When pentanenitrile adsorbed on bare Mo(110) surface (1.12 nm² supercell) is calculated with transition-state theory on optB88-vdW//r²SCAN+rVV10 (remark: not checked against measurements), the Arrhenius activation energy E_a,des for desorption of the intact molecule, T = 250 °C is 3.34 eV, the common logarithm of k_des in s⁻¹ for the molecularly adsorbed species leaving intact at 150 °C is -21.0, the common logarithm of k_des in s⁻¹ for the molecularly adsorbed species leaving intact at 250 °C is -13.4, the common logarithm of k_des in s⁻¹ for the molecularly adsorbed species leaving intact at 350 °C is -8.2 and the common logarithm of k_des in s⁻¹ for the molecularly adsorbed species leaving intact at 450 °C is -4.6. We ran r²SCAN+rVV10 on HCl adsorbed on the Ru(0001)(2×2)-O surface with O in hcp hollows at 1/4 ML (not dissociated, surface concentration 0.99E14 cm-2) (remark: at best metastable, as a reacted form is lower in r2SCAN+rVV10) and found that its shortest bond length between an Cl atom of the adsorbate and an Ru atom of the surface is 2.56 Å, its Cl-H(ads)···O hydrogen bond length (shortest, H···O) is 1.92 Å and its largest adsorption-induced change in Cl-H bond length is 0.037 Å. When gaseous Ta(NEt)Br3⁺ (doublet, cation of: tribromo(ethylimido)tantalum) is calculated with ωB97X-D3(BJ), the Hirshfeld charge of the tantalum atom is 0.65 e, the Hirshfeld charge on the ethylimido ligand is 0.19 e, the lowest Br Hirshfeld atomic charge is 0.03 e, the maximum Hirshfeld atomic charge q_max(Br) is 0.08 e, the Hirshfeld spin population on the Ta atom is 0.07 and the Hirshfeld spin population on the ethylimido ligand is 0.81. We ran DD-PBE0 on HSE06 geometries on a Ni(Si) center in silicon (Si) (charge +1, spin 1/2, about C3v symmetry, nucleus: Ni with 4 Si at 2.28 to 2.29 Å, part of the defect and with the most spin) (remark: transition-metal guests' couplings missed their lab check; sensitive to the k-mesh; rough, as it's sensitive to the k-mesh; the orbital term is left out, and may be large) and found that its ⁶¹Ni anisotropic hyperfine coupling (A_∥ − A_iso)/2 is -26.1 MHz.